DFT results

| Crystal | Space group | Theory | Volume [Å³ per atom] |
|---|---|---|---|
| BaCaRe2N4 | P4/mmm | DFT-r2SCAN | 14 |
| SbN | Pmn2_1 | r2SCAN+rVV10 | 19 |